Simulation summary

[LDA on r2SCAN+rVV10 geometries] Gd impurity replacing Hf at the 180° DW on (100) in the polar o-phase (Pca2_1) of HfO₂, tetragonal order parameter of equal sign on both sides, polar layers in registry, charge q = -1, defect at (0, 0, 0) referred to the nonpolar parent cell, 51 Å² of wall per defect (remark: not checked against measurements; the fixed cell favours places midway through a step; uncorrected for its images' field, which can attract the wall): binding energy to the wall (positive if they attract) = 0.086 eV
[r2SCAN-D4/SMD//B3LYP-D4 with no outer waters] aqueous conversion of [Zn(C2H2N3)(H2O)5]⁺ (octahedral, singlet, ligand bound by 1 ring N) to [Zn(C2H2N3)(H2O)4]⁺ (trigonal bipyramidal, singlet, ligand bound by 1 ring N), balanced by liquid water; ligand, in any protonation state: 1,2,3-triazole (remark: not checked against measurements): standard Gibbs energy change at 25 °C = 5.1 kJ/mol